1. W2Ta2C3 (No. 12): r²SCAN mean bond length between the W site and its 4 nearest neighbours 2.150 Å